## TaP [I41md], free-standing 1.14 nm thick (001) film, 8 atomic layers, unlike faces with the top one Ta-terminated, with 9 F atoms/nm² adsorbed in an ordered layer on the top face, 300 K, current along the less conductive in-plane <100> axis
PBEsol + non-self-consistent spin-orbit coupling on rescaled r²SCAN geometries results
remark: not checked against measurements
ballistic conductance per width (Fermi level shifted by -0.2 eV): 4.71 G₀/nm
ballistic conductance per width (Fermi level shifted by -0.1 eV): 4.36 G₀/nm
ballistic conductance per width (Fermi level shifted by +0.1 eV): 2.47 G₀/nm
ballistic conductance per width (Fermi level shifted by +0.2 eV): 1.88 G₀/nm

## orthorhombic palladium monosilicide [Pnma, No. 62], unsupported 0.69-nm-thick nanosheet with (010) faces, made, 4-layer slab at 300 K, current in the [001] direction
PBEsol on rescaled r²SCAN geometries results
remark: not checked against measurements
ballistic conductance per width: 3.40 G₀/nm
ballistic conductance per cross-sectional area: 0.384 ×10¹⁵ S/m²
ratio to the bulk's ballistic conductance per area: 0.828
ratio to the bulk's conductivity (at the same constant relaxation time): 0.572

## cubic ruthenium monosilicide [Pm-3m, No. 221], unsupported 1.86-nm-thick nanosheet with (110) faces, made, 9-layer slab at 300 K, current in the [1-10] direction
r2SCAN results
remark: not checked against measurements
ballistic conductance per width: 10.9 G₀/nm
ballistic conductance per cross-sectional area: 0.454 ×10¹⁵ S/m²
ratio to the bulk's ballistic conductance per area: 1.05
ratio to the bulk's conductivity (at the same constant relaxation time): 0.749

## OsAl [Pm-3m], free-standing 1.12 nm thick (111) film, 13 atomic layers, both faces Al-terminated, 300 K, current along [1-21]
PBEsol on rescaled r²SCAN geometries results
remark: not checked against measurements
ballistic conductance per width: 11.3 G₀/nm
ballistic conductance per cross-sectional area: 0.782 ×10¹⁵ S/m²
ratio to the bulk's ballistic conductance per area: 0.567
ratio to the bulk's conductivity (at the same constant relaxation time): 0.290

## Al3Zr [I4/mmm], free-standing 0.83 nm thick (101) film, D023 structure, 17 atomic layers, both faces Al-terminated and cut 0.49 Å above the next Al layer, 300 K, current along [010]
PBEsol + non-self-consistent spin-orbit coupling on rescaled r²SCAN geometries results
remark: not checked against measurements
ballistic conductance per width (Fermi level shifted by -0.2 eV): 4.50 G₀/nm
ballistic conductance per width (Fermi level shifted by -0.1 eV): 3.89 G₀/nm
ballistic conductance per width (Fermi level shifted by +0.1 eV): 4.30 G₀/nm
ballistic conductance per width (Fermi level shifted by +0.2 eV): 4.23 G₀/nm

## tetragonal niobium arsenide [I41md, No. 109], unsupported 1.13-nm-thick nanosheet with (112) faces, made, 10 atomic planes, asymmetric terminations, Nb-terminated upper surface with an ordered array of 3.2 H adatoms per nm², 300 K, current parallel to [11-1]
PBEsol on rescaled r²SCAN geometries results
remark: not checked against measurements; functionals differ widely on its moments
ballistic conductance per width (Fermi level shifted by -0.2 eV): 1.83 G₀/nm
ballistic conductance per width (Fermi level shifted by -0.1 eV): 2.71 G₀/nm
ballistic conductance per width (Fermi level shifted by +0.1 eV): 3.46 G₀/nm
ballistic conductance per width (Fermi level shifted by +0.2 eV): 2.82 G₀/nm

## hexagonal tantalum disilicide [P6222, No. 180], unsupported 1.31-nm-thick nanosheet with (0001) faces, made, 6-layer slab at 300 K, current in the [11-20] direction
PBEsol on rescaled r²SCAN geometries results
remark: not checked against measurements
ballistic conductance per width: 9.50 G₀/nm
ballistic conductance per cross-sectional area: 0.563 ×10¹⁵ S/m²
ratio to the bulk's ballistic conductance per area: 1.51
ratio to the bulk's conductivity (at the same constant relaxation time): 1.19

## hexagonal tungsten carbide [P-6m2, No. 187], unsupported 3.06-nm-thick nanosheet with (11-20) faces, made, 21-layer slab at 300 K, current in the [0001] direction
PBEsol + non-self-consistent spin-orbit coupling on rescaled r²SCAN geometries results
remark: not checked against measurements; functionals differ widely on its moments
ballistic conductance per width (Fermi level shifted by -0.2 eV): 12.0 G₀/nm
ballistic conductance per width (Fermi level shifted by -0.1 eV): 12.0 G₀/nm
ballistic conductance per width (Fermi level shifted by +0.1 eV): 13.0 G₀/nm
ballistic conductance per width (Fermi level shifted by +0.2 eV): 12.7 G₀/nm

## tetragonal Os2Al3 [I4/mmm, No. 139], unsupported 1.1-nm-thick nanosheet with (110) faces, made, 5-layer slab at 300 K, current in the [1-1-1] direction
r2SCAN results
remark: not checked against measurements
ballistic conductance per width (Fermi level shifted by -0.2 eV): 5.84 G₀/nm
ballistic conductance per width (Fermi level shifted by -0.1 eV): 6.93 G₀/nm
ballistic conductance per width (Fermi level shifted by +0.1 eV): 5.74 G₀/nm
ballistic conductance per width (Fermi level shifted by +0.2 eV): 5.07 G₀/nm

## trigonal ditantalum nitride [P-3m1, No. 164], unsupported 0.47-nm-thick nanosheet with (01-11) faces, made, 6 atomic planes, Ta termination top and bottom, bulk-truncated d_12(Ta–N) = 0.18 Å, 300 K, I ∥ [2-1-10]
RPBE on rescaled r²SCAN geometries results
remark: not checked against measurements
ballistic conductance per width (Fermi level shifted by -0.2 eV): 2.60 G₀/nm
ballistic conductance per width (Fermi level shifted by -0.1 eV): 2.92 G₀/nm
ballistic conductance per width (Fermi level shifted by +0.1 eV): 4.05 G₀/nm
ballistic conductance per width (Fermi level shifted by +0.2 eV): 4.50 G₀/nm

## NiSi [Pnma], free-standing 1.11 nm thick (001) film, 16 atomic layers, both faces Si-terminated and cut 0.59 Å above the next Ni layer, with 5.9 O atoms/nm² adsorbed in an ordered layer on the top face, 300 K, current along [010]
r2SCAN results
remark: not checked against measurements
ballistic conductance per width: 5.72 G₀/nm
ballistic conductance per cross-sectional area: 0.398 ×10¹⁵ S/m²
ratio to the bulk's ballistic conductance per area: 0.702
ratio to the bulk's conductivity (at the same constant relaxation time): 0.603
ratio to the clean film's ballistic conductance (along the same crystal direction): 0.761

## MoP [P-6m2], free-standing 3.02 nm thick (0001) film, 19 atomic layers, both faces Mo-terminated, with 5.5 N atoms/nm² adsorbed in an ordered layer on the top face, 300 K, current along [1-100]
PBEsol on rescaled r²SCAN geometries results
remark: not checked against measurements
ballistic conductance per width (Fermi level shifted by -0.2 eV): 20.6 G₀/nm
ballistic conductance per width (Fermi level shifted by -0.1 eV): 20.5 G₀/nm
ballistic conductance per width (Fermi level shifted by +0.1 eV): 19.6 G₀/nm
ballistic conductance per width (Fermi level shifted by +0.2 eV): 18.9 G₀/nm